DFT results

Crystal	Space group	Functional	Remark	Formation energy [eV per atom]
HfZrO4	I41/a	DFT-r2SCAN	doubtful: it includes the strain energy of another functional's geometry	-3.81